First-principles data

- tetragonal GdCuAl₃ [I4mm]: r²SCAN Vzz(Gd) 7.82 ×10²¹ V/m², EFG asymmetry (Gd) 0.01, size of the Gd NMR quadrupolar coupling CQ 240 MHz, highest nuclear quadrupole resonance frequency of gadolinium 120 MHz, Vzz(Cu) 0.75 ×10²¹ V/m², EFG asymmetry (Cu) 0.02
- rhombohedral Ca₃TeO₆ [R3]: r²SCAN n(Te 5s) per atom summed over filled states 0.7, mean energy of the filled tellurium 5s states measured from the valence band edge -8.50 eV, n(Te 5p) per atom summed over filled states 1.2, mean energy of the filled tellurium 5p states measured from the valence band edge -4.58 eV, n(O 2p) per atom summed over filled states 5.2, mean energy of the filled oxygen 2p states measured from the valence band edge -1.64 eV